Calculated properties

formula  space group  method  volume [Å³ per atom]
Al<sub>2</sub>GaMn  I4/mmm, No. 139  r²SCAN  14